When rhombohedral perovskite lanthanum aluminate (ion: H, by: interstitial, directions: 1) is calculated with r2SCAN (on a learned potential's structures, which DFT didn't relax again where its forces were small, with any size correction from that potential's own relaxations), the hydrogen interstitial migration energy along the most favorable pathway is 0.25 eV.
We ran r2SCAN (on a learned potential's structures, which DFT didn't relax again where its forces were small, with any size correction from that potential's own relaxations) on Ba3Ga3NbSi2O14 (BNGS) [P321, trigonal] (ion: H, by: interstitial, directions: 1) and found that its hydrogen interstitial migration energy along the most favorable pathway is 0.37 eV.